Simulation summary

crystal & system & method & remark & energy relative to bulk rutile (P42/mnm) and isolated NH₃ at 0 K [meV per cation] & E_rel of the parent bulk (ref. bulk rutile, P42/mnm) [meV per cation] \\
\hline
free-standing (100)-oriented anatase TiO₂ film (I41/amd, 8 cation layers thick) & 2×1 in-plane cell, uptake of 2 NH₃ per face per 72 Å² & LDA on r²SCAN+rVV10 geometries & not checked against measurements; these methods wrongly put other TiO2 phases below rutile & 91.9 & -35.8 \\